Q: What does DFT (r2SCAN) give for rubidium ozonide (space group P2_1/c, #14)?
A: The mass density is 3.13 g/cc, the decomposition energy (negative if stable) is 41 meV atom⁻¹ and the cohesive energy is 2.98 eV per atom.

Q: What does DFT (r2SCAN) give for Li2GeAs (space group P-3m1, #164)?
A: The mass density is 3.62 g/cc, the decomposition energy (negative if stable) is 27 meV atom⁻¹, the cohesive energy is 3.01 eV per atom and the DOS at the Fermi level is 0.13 per eV per atom.

Q: What does DFT (r2SCAN) give for cobalt sulfarsenide (space group Pmn2_1, #31)?
A: The modulus of rigidity is 110 GPa and the modulus of elasticity is 263 GPa.

Task: estimate the DFT (r2SCAN) result for CrFe3KO7 (space group P3, #143).
Answer: calculated Eg^dir 0.82 eV

Q: What does DFT (PBE) give for CeNbCo7 (space group R-3m)?
A: The maximum local magnetic moment is 1.41 μB, the spontaneous magnetization is 0.61 T and the magnitude of the spin polarisation P at the Fermi energy is 52 %.

Q: What does DFT (PBE) give for In6Pd3Rh2 (space group P4/mmm, #123)?
A: The mass density is 9.72 g/cc, the cohesive energy is 3.73 eV per atom and the DOS at the Fermi level is 0.57 per eV per atom.

Task: estimate the DFT (r2SCAN) result for V3LiO6 (space group C2, #5).
Answer: volume per atom 10 A^3/atom

Q: What does DFT (r2SCAN) give for TiSrF5 (space group C2/c, #15)?
A: The calculated energy gap is 1.2 eV.

Q: What does DFT (r2SCAN) give for Nb2TiHfGe (space group I-4m2, #119)?
A: The formation energy from the elements is -0.4 eV per atom.

Task: estimate the DFT (r2SCAN) result for CdCu2Se6 (space group Pmn2_1, #31) (spin-restricted).
Answer: formation energy from the elements -0.2 eV per atom

Q: What does DFT (PBE) give for CrGaSe3 (space group Pnma, #62)?
A: The calculated Eg^dir is 1.26 eV.

Q: What does r²SCAN+U give for MnCo2NaO6 (space group P1, #1)?
A: The calculated energy gap is 1.8 eV.

Q: What does DFT (r2SCAN) give for dicalcium ferrite (space group Ima2, #46)?
A: The mass density is 4.07 g/cc, the decomposition energy (negative if stable) is -41 meV atom⁻¹ and the cohesive energy is 5.50 eV per atom.
Measurements on Ca2Fe2O5 (Pnma) find a density of 4.026 g/cm³ (X-ray density, X-ray diffraction).

Q: What does DFT (r2SCAN) give for Dy2SiTe (space group R-3m, #166)?
A: The smallest principal plasma frequency is 1.76 eV, the highest Drude plasma frequency along any direction is 2.05 eV, the Fermi velocity (RMS average) is 5.82 10⁵ m/s, the ρλ is 75.6 10⁻¹⁶ Ω m², the (ρλ)_min (best transport axis) is 70.0 10⁻¹⁶ Ω m² and the (ρλ)_max (worst axis) is 90.2 10⁻¹⁶ Ω m².

Q: What does HSEsol give for CdCuBS3 (space group P2_1, #4)?
A: The calculated energy gap is 3.0 eV.

Q: What does DFT (r2SCAN) give for NbHfGe (space group I4/mmm, #139)?
A: The mass density is 10.44 g/cc, the cohesive energy is 6.25 eV per atom and the DOS at the Fermi level is 0.445 per eV per atom.